DFT results

1. CaIrAl2 (Cmcm): DFT (r2SCAN) bulk modulus K 63 GPa
2. francium rubidium mercury fluoride (Fr₂RbHgF₆) (#225): hybrid DFT (HSE06) calculated smallest valence-to-conduction band separation at the same k-point 1.22 eV